Simulation summary

solid Er(iPr-guan)3 (molecular crystal, SG P-1, 2 f.u./primitive cell) was studied in r²SCAN+rVV10//rev-vdW-DF2 (remark: the same calculation in rev-vdW-DF2 missed its lab check on differences between like compounds), where its electronic energy change on sublimation (no vibrational terms) equals 159.3 kJ mol⁻¹ and its ΔH_sub(298 K) estimated as ΔE_static − 2RT equals 154.3 kJ mol⁻¹.

Within PBE0-D4//rev-vdW-DF2, the sublimation 1/2 Li2(hmds)2(C4H10O)2(s) → LiC10H28NOSi2(g) (C4H10O has SMILES CCOCC) (molecular crystal, space group P-4n2, 2 formula units per primitive cell) (remark: the same calculation in rev-vdW-DF2 missed its lab check on differences between like compounds) is found to have an electronic energy change on sublimation (no vibrational terms) of 147.0 kJ mol⁻¹ and a ΔH_sub(298 K) estimated as ΔE_static − 2RT of 142.0 kJ mol⁻¹.